{"formula": "Ru7Pt3", "sg": "Amm2", "xc": "GGA-PBEsol", "volume [Å³/atom]": 13.8}